## Ca1 Cd1 F6 Sr1 in P-6
HSE06 results
computed band gap: 7.34 eV

## B1 Se3 W1 in P-3m1
HSE06 results
computed band gap: 1.70 eV

## S5 Sc3 Tl1 in Pnma
r2SCAN+rVV10 results
computed band gap: 1.57 eV

## Ba24 Mo7 O48 Se1 in P-1
r2SCANh results
computed band gap: 3.43 eV